Computed values

According to r2SCAN+D3(BJ)-ATM, Cu substituting for Zn (site 4 of 4) in Hg2Zn4STe5 (P1) (1 in 12) has a calculated widest gap near the Fermi level of 0.587 eV and a calculated gap between filled and empty levels of 0.000 eV. At the DFT-r2SCAN level, a neutral bismuth-on-strontium antisite defect (BiSr) in SrBi2ZrO6 (R3, No. 146) (supercell size: 40 atoms, reference: pure elements) shows a formation energy of 5.5 eV. At the DFT-r2SCAN level, MoPt3Cu2 (P4/mmm, No. 123) shows a density of states within about 0.2 eV of the Fermi level of 0.580 states/eV per atom. At the DFT-r2SCAN level, a CoAsO4(110) slab (Imma, No. 74) (film 4.0 angstroms in thickness) shows an electron affinity of 5.5 eV.